Simulation summary

MnInBr3 (Pnma) by r²SCAN+U+rVV10 (remark: without LO-TO splitting) -> ω_max(Γ) 212 cm-1